First-principles data

1. perovskite-type HoRh3B: r2SCAN net moment without 4f moments 0.50 μB per formula unit, magnetisation without 4f moments 0.080 T, spin polarisation at Fermi level percent without 4f moments 4
2. C24H34Cl2N4NiO4P2S4 (space group P-1, #2): r2SCAN+rVV10 shifted to the HSE06 gap refractive index at long wavelengths 1.70, electronic permittivity 2.88, refractive index at 589 nm 1.72, birefringence at long wavelengths 0.234, birefringence at 589 nm 0.256, Abbe number 36
3. Pd2Au3In2 (space group C2/m, #12): r2SCAN interband ε2 (3 eV) 9.7, interband ε2 (5 eV) 5.6
4. Nb2Pd9Pt (space group P4/mmm, #123): r2SCAN nearest neighbours (Nb–Pd) 2.66 Å, nearest neighbours (Pd–Pd) 2.75 Å, nearest neighbours (Pd–Pt) 2.78 Å
5. CsLuFeS3 (space group Cmcm): HSE06 theoretical band gap 2.03 eV
6. RbNaZrTe3 (space group C2/c, #15): r2SCAN+rVV10 theoretical band gap 1.00 eV
7. VMoTe4 (space group P-6m2, #187): r2SCAN+rVV10 gap slope with pressure -37.7 meV/GPa, theoretical gap slope with log volume 1.17 eV, theoretical least direct gap slope with log volume -1.15 eV, log moment slope with log volume 0.61, hydrostatic bulk modulus 31.2 GPa
8. BaTiPt (space group P4/nmm, #129): r2SCAN mean interband ε2 from 800 to 2500 nm 18
9. MoNi2Rh (space group Pnma, #62): r2SCAN plasma frequency 3.21 eV, rms Fermi velocity 2.69 ×10⁵ m/s, resistivity times mean free path 14.2 ×10⁻¹⁶ Ω m², lowest plasma frequency 2.57 eV, highest plasma frequency 3.57 eV, resistivity times mean free path along best axis 11.1 ×10⁻¹⁶ Ω m²
10. MgCoZn12 (space group C2/m, #12): r2SCAN plasma frequency 5.52 eV, rms Fermi velocity 8.30 ×10⁵ m/s, resistivity times mean free path 14.2 ×10⁻¹⁶ Ω m², lowest plasma frequency 5.12 eV, highest plasma frequency 6.02 eV, resistivity times mean free path along best axis 12.3 ×10⁻¹⁶ Ω m²
11. C12H12HgI2N2 (space group P-1): r2SCAN+rVV10 mean Bader charge (N) -1.32 e, mean Bader charge (H) 0.06 e, mean Bader charge (Hg) 0.65 e, mean Bader charge (C) 0.17 e, mean Bader charge (I) -0.40 e
12. TiTa2Si6 (space group C222, #21): r2SCAN electrons per atom (filled shells, Ti 3d) 3.2, band centre from the Fermi level (filled shells, Ti 3d) -2.16 eV, electrons per atom (filled shells, Ta 5d) 4.4, band centre from the Fermi level (filled shells, Ta 5d) -3.04 eV, electrons per atom (filled shells, Si 3p) 2.7, band centre from the Fermi level (filled shells, Si 3p) -4.39 eV